crystal	system	method	remark	Fermi contact term for ⁶⁹Ga [MHz]	anisotropic part (A∥ − a_iso)/2 of the ⁶⁹Ga hyperfine interaction [MHz]
alpha-gallium nitride	Sb substituting for Ga, charge +1, spin 1/2, about C3v symmetry, nucleus: Ga with 4 N at 1.92 to 1.97 Å, 3.88 Å from the atom with the most spin, mean of 6 alike	HSE06 hybrid DFT	the isotropic part lacks core polarization	-7.54	0.44